Computed values

tantalum molybdenum sulfide TaMoS4 (space group P-6m2), As atom occupying a S lattice site (AsS) (next to 3 Mo), substitution level 1/16 by LDA (remark: doubtful) → average DOS within approximately ±0.4 eV of the Fermi level 0.460 states/eV per atom
TiWAl6 (space group C2/m), Cd substituting for Al (next to 8 Al, 2 Ti and 2 W), 1 in 18 by AM05 → average DOS within approximately ±0.4 eV of the Fermi level 0.307 states/eV per atom